C2/m CuAl(100), Cu termination, smooth bare surface, cut with its top layer 0.14 Å above the next (Al) layer, primitive surface cell, cell with β = 125° | r2SCAN | relaxation of the top interlayer spacing (negative if it contracts): -5.2 %
Mo-terminated A15 Mo3Si(110) with a flat, clean surface, cut with its top layer 0.86 Å above the next (Mo) layer, termination variant 1, primitive surface cell | r2SCAN | relaxation of the top interlayer spacing (negative if it contracts): 2.8 %
ideal flat NiAl(110) surface in the CsCl-type phase, free of adsorbates, simulation cell covering 93 Å² of surface | r2SCAN | relaxation of the top interlayer spacing (negative if it contracts): -0.4 %